Computed values

DFT (LDA) gives SnWS4 (P2/m) (at 1 GPa) a calculated bandgap of 0.00 eV.
DFT (LDA) predicts that GaAlSb₂ (R3m) (-3% equibiaxial strain in (0001)) has an a-axis length of 4.165 Å, a c of 21.39 Å, a ρ of 5.275 g/cm^3, a nearest-neighbor distance averaged over all atoms of 2.583 Å, a minimum distance from Al to its nearest neighbors of 2.587 Å and a longest center-to-vertex distance in the Al coordination polyhedron of 2.636 Å.
rev-vdW-DF2 gives Ti2PtS2Se4 (P3m1) a N(E) within ~0.2 eV of EF of 0.259 states/eV per atom.
DFT-PBEsol gives orthorhombic calcium bromide (uniaxial strain ∥ [010]: -1%) a longest center-to-vertex distance in the Ca coordination polyhedron of 2.885 Å and a mean transverse strain ε_trans of 0.419 %.
DFT-PBEsol gives Ba2ZrTiO6 (Fm-3m) a compression modulus of 171 GPa.
PET-MAD-S 1.6+D3(BJ) (machine-learned potential) predicts that MoSTe (R3m) (-1.6% biaxial strain in the (0001) plane) (remark: without LO-TO splitting) has a highest optical phonon frequency at Γ of 397 cm^-1.
EAM (force field) predicts that FeCo₃Ni (Cm) (-2.25% equibiaxial strain in (001)) has a strain energy Es of 7.476 meV atom⁻¹ and an average in-plane stress (σxx + σyy)/2 (tensile > 0) of -5.118 GPa.
DFT-r2SCAN predicts that a sheet of InTe has an average two-dimensional elastic modulus E2D of 45.11 N/m.
DFT-PBEsol gives HfNbSi₂ (Cmmm) (remark: doubtful: it includes the strain energy of another functional's geometry) an E_f of -0.46 eV/atom.
DFT-PBEsol predicts that InGaAlP3 (P3m1) has a me* of 0.12 m0.
Stillinger-Weber (force field) predicts that a sheet of WMoS4 (-2% biaxial strain in its plane) (remark: without LO-TO splitting) has a highest optical phonon frequency at Γ of 498 cm^-1.
PBE+D3(BJ) gives BiSbTe₃ (P2/m) (uniaxial strain ∥ [010]: +3%, transverse dimensions constant) a nearest-neighbor distance averaged over all atoms of 3.052 Å, a minimum distance from Te to its nearest neighbors of 2.991 Å and a longest center-to-vertex distance in the Te coordination polyhedron of 3.238 Å.